Task: estimate the RPBE//rev-vdW-DF2 result for the reaction Ti(N(CH3)2)3(Cp)* → Ti(N(CH3)2)3* + (Cp)* on Si-terminated C54-TiSi2(111) precovered with 17.6 Ti per nm² (1.82 nm² surface supercell) (remark: the program warned about an electronic state).
Answer: apparent activation energy relative to the gas-phase reactant -0.95 eV

Q: What does r2SCAN+rVV10//rev-vdW-DF2 give for CH₃F on η2-CuAl(001) with mixed Al/Cu termination (cell axes ordered b < c < a) (remark: the same calculation in rev-vdW-DF2 missed its lab check)?
A: The adsorption energy ΔE_ads (exothermic negative) is -0.47 eV and the formation energy relative to CH₄(g), HF(g) and H₂(g) is 0.74 eV.

Q: What does rev-vdW-DF2 give for subsurface interstitial O under the Si-terminated MnP-type RhSi(011) surface (axes b < a < c, the most weakly bound atom of an adsorbed layer of 10.1 O atoms/nm² (8 per cell), with the others left on the surface, most stable site 2.15 to 4.3 Å deep) (remark: this method missed its lab check on pure metals; the layer reconstructs the surface, and other reconstructions may be lower; a whole plane shifted sideways, so it may depend on the slab's size; reference state: metastable, as a structure with a displaced host atom lies over 1 eV lower)?
A: The relative energy vs. surface O is 0.85 eV.

Task: estimate the HISS result for As on N's site next to a vacancy of N in wurtzite GaN (P63mc) (net spin 0 μB at charge +3 and 1 μB at charge +2, in a metastable form at charge +2) (remark: one charge is never the lowest (negative U); such values missed their lab check).
Answer: emission FWHM at 0 K for electron capture in charge state +3 0.40 eV

Task: estimate the r2SCAN result for the C_O–Sr_Hf complex in ordered Hf₀.₅Zr₀.₅O₂ (Pc) (chemically ordered alloy, most stable configuration at every charge state) (remark: not checked against measurements).
Answer: relaxation volume in charge state 0 18.4 Å3, slope of the defect formation energy versus biaxial strain in the (001) plane (tensile positive) for charge state 0 -378 meV/% and strain derivative of the defect formation energy under uniaxial tension along [100], charge state 0 -31 meV/%

Task: estimate the r2SCAN+rVV10 on rescaled PBEsol geometries result for the [001] step on the (110) surface of cubic Ir (iridium) (Fm-3m) (non-reconstructed (320) vicinal slab, 1 ML step height, 6.8 Å terrace width) (remark: this method missed its lab check).
Answer: energy to form one repeat length of step edge 312 meV and ledge energy per unit length 81.2 meV/Å

Task: estimate the r2SCAN result for tetragonal TiO₂ (titanium dioxide) (P4₂/mnm) (rutile-type structure, uniaxial tension along [001], other stresses relaxed) (remark: past the first instability in r2SCAN).
Answer: strain energy at 1% tensile strain 1.3 meV atom⁻¹, strain energy at 2.5% tensile strain 7.7 meV atom⁻¹, strain energy at 5% tensile strain 29.0 meV atom⁻¹, strain energy at 7.5% tensile strain 61.2 meV atom⁻¹, strain energy at 10% tensile strain 102.1 meV atom⁻¹ and strain energy at 12.5% tensile strain 150.3 meV atom⁻¹

Task: estimate the HSE06 on r2SCAN+rVV10 geometries result for Sr+Si co-substituted GaN in the zinc blende structure (cation site fractions: Sr 8.33%, Si 8.33%) (unstressed, disorder represented by a single Ga₄₀Sr₄Si₄N₄₈ quasirandom cell) (remark: not checked against measurements).
Answer: energy relative to the wurtzite phase -0.3 meV per formula unit

Task: estimate the harmonic transition-state theory on rev-vdW-DF2 result for the reaction Al(N(CH3)2)3* → Al(N(CH3)2)2* + N(CH3)2* on Al-terminated RuAl(100) precovered with 1.9 Me-amd per nm² (1.61 nm² cell, Me-amd: N,N'-dimethylacetamidinate) (remark: this method missed its lab check on clean surfaces' barriers; may be too fast, as any rise to the separated fragments isn't counted).
Answer: log10 of the forward rate constant in s⁻¹ at 200 °C 4.5, log10 of the forward rate constant in s⁻¹ at 300 °C 6.0, log10 of the forward rate constant in s⁻¹ at 400 °C 7.1 and decadic logarithm of the reactive sticking coefficient at 300 °C in the absence of blocking by the layer 0.0

Q: What does r2SCAN on r2SCAN+rVV10 geometries give for a Ti atom (bonded to 4 F, and to 2 O of the surface) of intact adsorbed TiF4 on OH-terminated amorphous HfO₂ (6.7 OH nm⁻²) (adsorbed at an areal density of 0.84/nm²) (remark: one small patch, and a learned potential made the glass; partly dissociated, with a bond stretched by over 18%; a bond of the surface opens)?
A: The atoms-in-molecules (AIM) charge on Ti in the ground state is 2.45 e.

Q: What does r2SCAN give for MgZnO2 (Pmc21) with F on 1.56% of the O sites (6.6×10²⁰ cm⁻³) (ordered alloy, periodic array of neutral dopants, site beside 2 Mg and 2 Zn, at the undoped r2SCAN lattice, site symmetry m) (remark: not checked against measurements; another form is close in energy, and other methods may prefer it)?
A: The relaxed-cell strain along a is 0.165 %, the Δb/b₀ on relaxing the cell is 0.182 %, the c-axis strain ε_c for an unconstrained cell is 0.199 %, the dopant lattice expansion coefficient β = (Δa/a)/N is 2.75 Å3 and the calculated bandgap variation arising from impurity-induced lattice strain alone is -0.018 eV.

Task: estimate the result of a mean-field microkinetic model on optB88-vdW//rev-vdW-DF2 (worse than guessing on published processes) for NiSi deposited by thermal ALD on Ni/Si-terminated NiSi(010) (axes b < a < c), Ni(CH₂CHCH₂)₂ then SiH₄ then H₂ (doses: 10 Pa for 2 s then 100 Pa for 10 s then 100 Pa for 10 s, with 5 s purges) (remark: this model missed its lab check; growth from the precursor alone may be false; the precursor already loosens a ligand as it lands; the model has no sink for the precursor's carbon, so any that stays limits growth; saturation is unsure, as dense layers rebuild the surface).
Answer: lower bound of the atomic layer deposition temperature window, scanned over 50–400 °C 50 °C

Task: estimate the binary-encounter-Bethe (BEB) theory on G0W0 levels//ωB97X-D3(BJ) result for gaseous Ni(dmae)2 (name: bis(2-dimethylaminoethoxo)nickel) (remark: not checked against measurements).
Answer: total electron-impact ionization cross section at 8 eV 0.117 Å², total electron-impact ionization cross section at 10 eV 0.897 Å², total electron-impact ionization cross section at 12 eV 2.26 Å², total electron-impact ionization cross section at 15 eV 5.45 Å², total electron-impact ionization cross section at 20 eV 12.8 Å² and total electron-impact ionization cross section at 30 eV 23.9 Å²

Task: estimate the HSE06 (relaxed in HSE06) result for interstitial O in non-crystalline In-Ga oxide of metal ratio In:Ga = 1:5 (at a site where it sits at charge 0 as a peroxide ion, one O bonded to Ga at 1.87 and 2.12 Å, the other O to Ga at 1.89 Å) (remark: a learned potential made the glass; not checked against measurements, and a related check on crystals missed; one site in one model; includes a lasting rearrangement of the glass).
Answer: transition level ε(2−/1−) measured down from the CBM 1.89 eV and transition level ε(2−/1−) measured from the VBM 1.43 eV

Task: estimate the r2SCAN result for an In atom (bonded to 6 O at 2.03 to 2.51 Å) in a-InGaO (In:Ga = 3:1) (sample 7, generated by quenching, no defect introduced) (remark: such values missed their lab check, which had only other elements; a learned potential made the glass; the sign means little, as η is near 1).
Answer: ¹¹⁵In C_Q -345 MHz and quadrupolar asymmetry parameter η_Q 0.93

Q: What does r2SCAN+rVV10//rev-vdW-DF2 give for adsorbed (CH₃)₃CNH₂ on the rhodium (111) surface already bearing 1.9 methylcyclopentadienyl groups per square nanometer (1.57 nm² surface supercell) (remark: the same calculation in rev-vdW-DF2 missed its lab check on clean surfaces; the slab's lower magnetic state isn't used)?
A: The adsorption energy ΔE_ads (exothermic negative) is -1.44 eV.

Task: estimate the PBEsol result for the antipolar Pbca polymorph of HfO₂ containing 12.5% gadolinium in its cation sublattice and 6.25% fluorine in its anion sublattice (unstressed, disorder represented by a single Hf₂₈Gd₄O₆₀F₄ quasirandom cell) (remark: not checked against measurements).
Answer: shortest edge length of the pseudo-cubic unit cell 5.056 Å, length of the middle pseudocubic axis 5.113 Å and longest edge of the pseudocubic cell 5.254 Å

Task: estimate the B3LYP-D4/C-PCM result for the second transition state in the aqueous cleavage of the Si-C bond of Si(OSiH3)(OH)2-CH3 (a cluster model of a low-k organosilicate) by HF with H3O⁺ (3 further explicit waters, etchant at 1 mol/L, its parts already together, associative path; at this point: Si-C breaks and 2 H transfers).
Answer: Si–C distance to the leaving group 2.032 Å and modulus of the imaginary frequency ω_i 1135 cm^-1

Task: estimate the HSE06 result for N on O's site near the interface of amorphous SiO2 on amorphous InGaZnO4 (6.5 Å into the amorphous InGaZnO4 from interface 1, at a site bonded to 1 Ga + 1 In + 1 Zn) (remark: one site in one model; a metastable level; the glass itself may hold the carrier; includes a wider rearrangement of the stack; its depth differs with its charge; this method missed its lab check; includes rebonding).
Answer: vertical charge transition level above the VBM of amorphous InGaZnO₄ (charge 0 → +1) 0.03 eV, relaxation energy after the vertical transition from charge 0 to +1 2.04 eV and mass-weighted displacement ΔQ between charge states +1 and 0 15.5 amu^½ Å

Task: estimate the ωB97M-V//r2SCAN+rVV10 result for the etch step (*N)HfF3 + HCl(g) → *NH + HfClF3(g) (HCl breaking the last Hf-N back bond; once the site has reacted with 2 HF; Hf in place of the reacting Si atom; the site also has a dative bond to *NH2) on β-Si3N4(0001) with 6.0 NH2 and 6.0 NH per nm² (1.50 nm² cell) (remark: r2SCAN+rVV10 missed its lab check on barriers; a higher saddle may lie on the way).
Answer: activation barrier relative to the adsorbed state 1.85 eV, transition-state energy vs. reactants at infinite separation 0.84 eV, activation energy of the reverse reaction, measured from the adsorbed products 2.41 eV and overall barrier including desorption (largest rise from any state to a later one) 2.33 eV

Task: estimate the PBEsol at r2SCAN's lattice result for the C_Al–Y_Al complex in α-aluminum oxide (charge +2, C1 symmetry, local vibrational mode: the highest of 3) (remark: its lab check passed, but had no case like this).
Answer: harmonic wavenumber 1422 cm^-1

Task: estimate the DD-PBE0 on HSE06 geometries result for Se on C's site in C (Fd-3m) (charge -1, spin 1/2, about Cs symmetry) (remark: this charge is never the stable one; probably depends on the cell's size).
Answer: summed spin population Σρ(C) 0.80 electrons and summed spin population Σρ(Se) 0.20 electrons

Task: estimate the r2SCAN+rVV10//rev-vdW-DF2 result for CH₂ adsorbed on the (110) face of molybdenum with an existing adlayer of 2.3 EtCp/nm² (1.75 nm² surface supercell) (remark: the same calculation in rev-vdW-DF2 missed its lab check on clean surfaces).
Answer: formation energy referenced to gas-phase CH₄ and H₂ 0.26 eV

Q: What does r2SCAN+rVV10 give for a single Fe adatom at an A step (with a square microfacet) of Pd(111) (remark: the adatom is metastable, as it's lower once it enters or rearranges the surface; the slab's magnetism may be an artefact)?
A: The ΔE(terrace → step foot) is -1.013 eV.

Q: What does HSE06 give for the point defect Mnᵢ in beta-molybdenum disilicide (P6₂22)?
A: The nearest-neighbour Mn–Si distance, charge state -1 is 2.07 Å and the nearest-neighbour Mn–Si distance, charge state -2 is 2.04 Å.

Task: estimate the r2SCAN result for the 13 non-hydroxyl O atoms (those within 4 Å of the defect) at interstitial H (charge -1; as a hydroxyl; nearest metals Zn at 2.6 Å, Zn at 2.7 Å, In at 2.7 Å, Ga at 3.0 Å and Zn at 3.2 Å) in amorphous indium gallium zinc oxide with an atomic ratio of In:Ga:Zn = 2:1:2 (remark: not checked against measurements; a learned potential made the glass; it may ionize in a larger cell; metals trap two of the electrons, and in HSE06 such forms are almost never as stable as charge +1; includes a lasting rearrangement of the glass; without the cell's charged background, about 0.2 eV higher per unit of positive charge).
Answer: average initial-state O 1s BE shift vs. the same atoms in the defect-free cell -0.07 eV

Q: What does RPBE on rescaled r2SCAN geometries give for a freestanding NW (wire axis ∥ [001], D = 0.43 nm) of tetragonal Al₃Ti (titanium trialuminide) (I4/mmm) (D022, Al₆Ti₂ per repeat unit, i.e. 8 atoms) (remark: partly reconstructed from the ideal cut)?
A: The electronic density of states at the Fermi energy, N(E_F) is 0.516 states/(eV atom).

Q: What does r2SCAN ΔSCF on r2SCAN+rVV10 geometries give for a Sb atom (in ClSb; bonded to Cl, and to 2 O of the surface) of the adsorbed product of the step O-H* + O-SbCl2* → (O)2SbCl* + HCl (earlier: SbCl3 binds at O-H and loses Cl as HCl) on amorphous SiO2 with 4.1 OH per nm² (coverage 0.69 per nm²) (remark: its lab check passed, but had no case like this; one small patch, and a learned potential made the glass; the surface is metastable, as it has a lower form; its calibration, in a metal, may not carry over; the product may have lower forms; less sure, as electrons probably drifted into a level that the hole pulls down)?
A: The E_B(Sb 3d5/2) (adsorbate-free surface E_vac = 0, calibrated to one experimental line) is 536.97 eV.

Task: estimate the RPBE//r2SCAN+rVV10 result for the removal of one surface atom as ZnBr2(g) on HBr-treated amorphous InGaZnO₄ (bare before treatment, 7.7 HBr/nm² adsorbed) (surface unit cell of 1.16 nm²) (remark: not checked against measurements; a rebuilt layer, which a real surface needn't reach; an upper bound; one patch of a glass that a learned potential made).
Answer: energy required for removal at the least strongly held site found, any ligands being taken from the surface 0.16 eV

Task: estimate the RPBE//rev-vdW-DF2 result for the reaction Ru(CH2CHCHCH2)(PhEt)* → Ru(PhEt)* + CH2CHCHCH2* on Ru(10-11) (PhEt: ethylbenzene) (remark: an adsorbate's ring lies on the surface, and has nearly left its metal).
Answer: intrinsic activation energy of the surface step, from the adsorbed reactant 0.12 eV

Task: estimate the r2SCAN+rVV10 on rescaled r2SCAN geometries result for the bound vacancy–helium pair in cubic Pt (platinum) (Fm-3m) (He coordination: 12 Pt, includes vacancy creation, reference state: gaseous He) (remark: not checked against measurements; run without spin, though r2SCAN would give the crystal moments).
Answer: energy of solution ΔE_sol (ZPE not included) 1.92 eV and solution energy including r2SCAN zero-point energy 2.00 eV

Q: What does RPBE give for AsH₃ on the bare nickel (111) surface (coverage 1.20 per nm², reacted: split into As (on Ni) and 3 × H (on Ni), 3 As-H bonds opened) (remark: the same calculation in r2SCAN+rVV10 missed its lab check; other products may be lower)?
A: The ΔE_ads, reactive, from the gas phase (exothermic < 0) is -2.71 eV.